Calculated properties

[PBEsol] ScPtAs (#216): bulk modulus = 132 GPa
[PBEsol] NiZnAl (#74): bulk modulus = 120 GPa
[HSE06] IrGaGe (F-43m): bulk modulus = 153 GPa
[PET-OMat-S (machine-learned potential)] IrPt2Ni (Pmmm): bulk modulus = 252 GPa
[HSE06] MnSi2 (P4/mmm): bulk modulus = 189 GPa
[PBEsol] CoAs2 (P21/c): bulk modulus = 150 GPa
[PET-OMat-S (machine-learned potential)] HfWSi (#69): bulk modulus = 192 GPa
[MACE-MPA-0 (machine-learned potential)] Sc2AgGa3 (P3m1): bulk modulus = 73 GPa
[HSE06] MoSiGe (#153): bulk modulus = 210 GPa
[PBEsol] Ni6SiSb (#123): bulk modulus = 213 GPa
[PET-OMAD-S (machine-learned potential)] ordered InP0.2As0.8 (#119): bulk modulus = 55 GPa
[EAM (force field)] Ti4AuAg (#65) (remark: doubtful: it relaxed to a cell whose proportions differ from the given one's by over 8%): bulk modulus = 104 GPa
[PBEsol] ordered Mg0.5Zn1.5OS (#5): bulk modulus = 99 GPa
[MACE-MPA-0 (machine-learned potential)] PbGe9 (#160): bulk modulus = 63 GPa
[MACE-MPA-0 (machine-learned potential)] Y2Mn2Ga (Cmmm): bulk modulus = 61 GPa
[PBEsol] HfPdZn2 (#216): bulk modulus = 145 GPa
[PBEsol] antiperovskite Mg3NSb: bulk modulus = 84 GPa
[PBEsol] ordered Zr0.75Ti0.25AgIn (#215): bulk modulus = 102 GPa
[PBEsol] Zr3AuN (#221): bulk modulus = 174 GPa
[PBEsol] HfNbO4 (#119): bulk modulus = 178 GPa
[PET-OMat-S (machine-learned potential)] Ti3NiPd2Ge3 (#38): bulk modulus = 149 GPa
[LDA] HfPdCuSn (F-43m): bulk modulus = 173 GPa
[SevenNet-l3i5 (machine-learned potential)] Y3Mg2Al (#123): bulk modulus = 48 GPa
[PBEsol] CaBi2ZrO6 (#148): bulk modulus = 85 GPa
[rVV10] ordered Mg1.5Zn0.5SnO3 (#6): bulk modulus = 99 GPa
[PBEsol] YLiAu4 (#160): bulk modulus = 117 GPa
[r2SCAN] Fr2Na3I5 (#12): bulk modulus = 12 GPa
[r2SCAN] Cu2CdSiSe2Te2 (#5): bulk modulus = 60 GPa
[MACE-MPA-0 (machine-learned potential)] Ga4AlP4Sb (Imm2): bulk modulus = 74 GPa
[SevenNet-l3i5 (machine-learned potential)] Lu2VAsO8 (#119): bulk modulus = 136 GPa
[PBEsol] TaMoSiC3 (#156): bulk modulus = 224 GPa
[rVV10] As3PTe6 (Cm): bulk modulus = 29 GPa